Calculations on a top Hf atom (originally bonded to already come out onto the surface, 6.3 Å from its site, and has 6 F) carrying 2 acnac (the surface has 2 F fewer; acnac = 4-iminopent-2-en-2-olate) on fluorinated (-111) surface of monoclinic HfO2 with 18.3 F atoms per nm² (restructured surface, 1.31 nm² supercell) with r2SCAN+rVV10 (remark: the surface has many rebuilt forms, and lower ones may exist; the surface is metastable, as it has a lower form) yield a Bader partial charge on the hafnium atom of 2.74 e, a Σq_Bader over the ligands of -1.02 e, an outward shift of the Hf atom of -0.26 angstrom, a minimum Hf-surface bond length of 2.18 angstrom and a residual coordination number of the Hf atom to the surface of 3.
Calculations on a top Hf atom (originally bonded to 6 O) carrying 3 acac (the surface has 3 H on its O atoms) on pristine monoclinic HfO2(-111) (periodic surface cell, 1.31 nm² in area) with r2SCAN+rVV10 (remark: a state may be metastable; crowded by its periodic images) yield a Bader partial charge on the hafnium atom of 2.73 e, a Σq_Bader over the ligands of -2.18 e, an outward shift of the Hf atom of 1.83 angstrom, a minimum Hf-surface bond length of 1.94 angstrom and a residual coordination number of the Hf atom to the surface of 3.
Calculations on a top Hf atom (originally bonded to 6 F) carrying 2 CH3 (the surface has 2 F fewer) on (100) HfF4 (periodic surface cell, 1.52 nm² in area) with r2SCAN+rVV10 yield a Bader partial charge on the hafnium atom of 2.65 e, a Σq_Bader over the ligands of -1.04 e, an outward shift of the Hf atom of 0.15 angstrom, a minimum Hf-surface bond length of 2.14 angstrom and a residual coordination number of the Hf atom to the surface of 5.